Calculated properties

crystal; symmetry; method; remark; highest zone-center phonon frequency [cm-1]
TiSi; Cmmm, no. 65; DFT (LDA); without LO-TO splitting; 371